Simulation summary

1. BiInPBr, 2D form, two layers, turned 180°, Bi over P: DFT (LDA) (remark: doubtful) work function 5.43 eV
2. SnSeTe, sheet: DFT (LDA) (remark: doubtful) work function 5.57 eV
3. carbon (C), 2D form, two layers, parallel, C over C: rev-vdW-DF2 (remark: doubtful) work function 4.42 eV
4. Cd2AsBr, nanosheet, 2L, θ = 180°, Cd atop Cd: PBE+D3(BJ) (remark: doubtful) work function 4.55 eV